Y2O3 (R-3c), (0001)-oriented surface, 7.5 Å thick film | LDA | calculated bandgap energy 2.89 eV [lab value: bulk Y2O3 (Ia-3): band gap 5.7 eV]
ZnCdO2, (11-20)-oriented film, thickness t ≈ 8 Å (ordered-cell indices), Hg substitution at the outermost Cd sites | HSE06@PBE | calculated bandgap energy 2.30 eV